At the r2SCAN+D3(BJ) level, Sc2Cl2I3Br (space group P1, No. 1) shows a formation enthalpy of -2.0 eV atom⁻¹. According to PBEsol+D3(BJ), Hg3S2Te (space group P63mc, No. 186) has a formation enthalpy of -0.2 eV atom⁻¹. At the r2SCAN+D3(BJ) level, Sc4GaN5 (space group R-3m, No. 166) shows a formation enthalpy of -1.9 eV atom⁻¹. According to rev-vdW-DF2, HfSi7 (space group Fm-3m, No. 225) has a formation enthalpy of 0.3 eV atom⁻¹. According to GGA-PBEsol, La3FeSb (space group P4mm) has a formation enthalpy of -0.5 eV atom⁻¹. At the r2SCAN+SOC level, TaRu3Al2 (space group P4/mmm) shows a formation enthalpy of -0.7 eV atom⁻¹. According to LAK, V4SiGe3 (space group R3, No. 146) (remark: doubtful: it includes the strain energy of another functional's geometry) has a formation enthalpy of -0.2 eV atom⁻¹. At the rev-vdW-DF2 level, AlSiO3 (space group P-31m, No. 162) (remark: doubtful: it includes the strain energy of another functional's geometry) shows a formation enthalpy of -2.9 eV atom⁻¹. At the SevenNet-0 (machine-learned potential) level, Pd9CdIn2 (space group P-3m1, No. 164) shows a formation enthalpy of -0.4 eV atom⁻¹. According to HSE06, Ba2ScTaO6 (space group P4/mmm, No. 123) has a formation enthalpy of -3.3 eV atom⁻¹. According to MACE-MPA-0 (machine-learned potential), Mg2LaNbO6 (space group I4/m, No. 87) has a formation enthalpy of -2.5 eV atom⁻¹. According to HSE06, SrGe4Se5 (space group Immm, No. 71) has a formation enthalpy of -0.5 eV atom⁻¹. At the GGA-PBEsol level, SiC (space group I212121, No. 24) shows a formation enthalpy of 0.5 eV atom⁻¹. In the lab, SiC (β, cubic, F-43m) shows a formation enthalpy of -65.3 kJ/mol (298 K). According to rMS-RPBEl, Nb3Si2 (space group P4/mbm, No. 127) has a formation enthalpy of -0.7 eV atom⁻¹. At the GGA-PBEsol level, AuGeAs2 (space group C2/m, No. 12) shows a formation enthalpy of 0.0 eV atom⁻¹. According to SG4, MgZr3 (space group P63/mmc, No. 194) has a formation enthalpy of 0.0 eV atom⁻¹. According to HSE06, TaZrMo4 (space group F-43m, No. 216) has a formation enthalpy of -0.1 eV atom⁻¹. At the MS0 level, MgLaNi2As2 (space group P-3m1, No. 164) shows a formation enthalpy of -0.8 eV atom⁻¹. At the MS-PBEl level, CuAl2-type Ta2Ni (space group I4/mcm) shows a formation enthalpy of -0.2 eV atom⁻¹. At the optPBE-vdW level, TaTiPd4Zn2 (space group Cmmm) shows a formation enthalpy of -0.4 eV atom⁻¹. According to GGA-PBEsol, ScTiNi4 (space group F-43m, No. 216) has a formation enthalpy of -0.4 eV atom⁻¹. According to HSE06, Ba3Sc4O9 (space group R-3m, No. 166) has a formation enthalpy of -3.4 eV atom⁻¹. At the PET-OMAD-S (machine-learned potential) level, Sr4GeSn (space group R-3m, No. 166) shows a formation enthalpy of -0.6 eV atom⁻¹. At the PET-OMAD-S (machine-learned potential) level, RbCsTl2BrCl3 (space group Pm, No. 6) shows a formation enthalpy of -1.4 eV atom⁻¹.